Na2Co(SeO4)2·2H2O (P-1) | r2SCAN+U | G 24.6 GPa | tensile modulus 63.0 GPa | Poisson ratio (ν) 0.28 | density 3.46 g cm⁻³ | K 46.9 GPa | elastic anisotropy index Aᵁ 0.65
Ag2BeGeSe4 (I-4) | DFT (r2SCAN) | G 18.5 GPa | tensile modulus 50.2 GPa | Poisson ratio (ν) 0.36 | density 5.53 g cm⁻³ | K 58.9 GPa | elastic anisotropy index Aᵁ 0.61
CsTmCoS3 (Cmcm) | r2SCAN+rVV10 | G 23.0 GPa | tensile modulus 56.8 GPa | Poisson ratio (ν) 0.24 | density 4.94 g cm⁻³ | K 34.3 GPa | elastic anisotropy index Aᵁ 0.94
BiMgVO5 (P21/c) | DFT (r2SCAN) | G 43.8 GPa | tensile modulus 111 GPa | Poisson ratio (ν) 0.27 | density 5.44 g cm⁻³ | K 77.6 GPa | elastic anisotropy index Aᵁ 0.46 [lab value: density 5.455 g/cm³ (powder, calculated from X-ray cell, X-ray diffraction)]
BiPt3O6 (Cmmm) | DFT (r2SCAN) | G 57.9 GPa | tensile modulus 159 GPa | Poisson ratio (ν) 0.37 | density 11.6 g cm⁻³ | K 203 GPa | elastic anisotropy index Aᵁ 0.48
SmZn5 (P6/mmm) | DFT (r2SCAN) | G 50.7 GPa | tensile modulus 128 GPa | Poisson ratio (ν) 0.26 | density 7.81 g cm⁻³ | K 89.3 GPa | elastic anisotropy index Aᵁ 0.43
La12InSi6 (Im-3) | DFT (r2SCAN) | G 15.7 GPa | tensile modulus 41.7 GPa | Poisson ratio (ν) 0.33 | density 5.48 g cm⁻³ | K 41.0 GPa | elastic anisotropy index Aᵁ 0.92
YCuZnSi2 (I-4m2) | DFT (r2SCAN) | G 55.4 GPa | tensile modulus 142 GPa | Poisson ratio (ν) 0.28 | density 5.59 g cm⁻³ | K 109 GPa | elastic anisotropy index Aᵁ 0.12
Er10Ru10C19 (Cm) | DFT (r2SCAN) | G 110 GPa | tensile modulus 280 GPa | Poisson ratio (ν) 0.27 | density 9.93 g cm⁻³ | K 200 GPa | elastic anisotropy index Aᵁ 0.12
Pd2CuAl (P4/mmm) | DFT (r2SCAN) | G 73.5 GPa | tensile modulus 194 GPa | Poisson ratio (ν) 0.32 | density 9.28 g cm⁻³ | K 176 GPa | elastic anisotropy index Aᵁ 0.98
RbBiS2 (R-3m) | r2SCAN+rVV10 | G 25.2 GPa | tensile modulus 63.5 GPa | Poisson ratio (ν) 0.26 | density 5.25 g cm⁻³ | K 44.4 GPa | elastic anisotropy index Aᵁ 1.2
La3CS2 (Fddd) | DFT (r2SCAN) | G 49.7 GPa | tensile modulus 125 GPa | Poisson ratio (ν) 0.26 | density 5.62 g cm⁻³ | K 87.3 GPa | elastic anisotropy index Aᵁ 0.60
Hf6MnAl2 (P-62m) | DFT (r2SCAN) | G 58.8 GPa | tensile modulus 149 GPa | Poisson ratio (ν) 0.26 | density 11 g cm⁻³ | K 105 GPa | elastic anisotropy index Aᵁ 0.53
InSiS3 (C2/m) | r2SCAN+rVV10 | G 18.7 GPa | tensile modulus 47.3 GPa | Poisson ratio (ν) 0.27 | density 3.63 g cm⁻³ | K 28.8 GPa | elastic anisotropy index Aᵁ 3.1
Fe4Ir2GaSi (P-4m2) | DFT (r2SCAN) | G 59.1 GPa | tensile modulus 162 GPa | Poisson ratio (ν) 0.37 | density 11.7 g cm⁻³ | K 209 GPa | elastic anisotropy index Aᵁ 6.9
LiAc4CuO8 (Cmmm) | DFT (r2SCAN) | G 49.6 GPa | tensile modulus 130 GPa | Poisson ratio (ν) 0.31 | density 8.26 g cm⁻³ | K 114 GPa | elastic anisotropy index Aᵁ 0.91
MoAlGe (P3212) | DFT (r2SCAN) | G 121 GPa | tensile modulus 296 GPa | Poisson ratio (ν) 0.22 | density 7.26 g cm⁻³ | K 175 GPa | elastic anisotropy index Aᵁ 0.13
Ti2FeNiIr2In2 (P-4m2) | DFT (r2SCAN) | G 44.3 GPa | tensile modulus 123 GPa | Poisson ratio (ν) 0.39 | density 11.3 g cm⁻³ | K 181 GPa | elastic anisotropy index Aᵁ 4.5
TiVMnFe (P4mm) | DFT (r2SCAN) | G 74.6 GPa | tensile modulus 175 GPa | Poisson ratio (ν) 0.17 | density 6.53 g cm⁻³ | K 87.3 GPa | elastic anisotropy index Aᵁ 0.07
Y3PtAl3Ge2 (P-62m) | DFT (r2SCAN) | G 57.3 GPa | tensile modulus 144 GPa | Poisson ratio (ν) 0.25 | density 6.42 g cm⁻³ | K 96.8 GPa | elastic anisotropy index Aᵁ 1.1
C16H11ClOSe (P-1) | r2SCAN+rVV10 | G 5.2 GPa | tensile modulus 13.7 GPa | Poisson ratio (ν) 0.31 | density 1.73 g cm⁻³ | K 11.4 GPa | elastic anisotropy index Aᵁ 2.4
TaZn2 (P63/mmc) | DFT (r2SCAN) | G 105 GPa | tensile modulus 260 GPa | Poisson ratio (ν) 0.24 | density 11.9 g cm⁻³ | K 168 GPa | elastic anisotropy index Aᵁ 0.01
Ca6Cu2Sn7 (C2/m) | DFT (r2SCAN) | G 30.5 GPa | tensile modulus 75.6 GPa | Poisson ratio (ν) 0.24 | density 4.98 g cm⁻³ | K 48.4 GPa | elastic anisotropy index Aᵁ 0.20
SrPtZnSi2 (I-4m2) | DFT (r2SCAN) | G 55.6 GPa | tensile modulus 141 GPa | Poisson ratio (ν) 0.27 | density 7.33 g cm⁻³ | K 101 GPa | elastic anisotropy index Aᵁ 0.25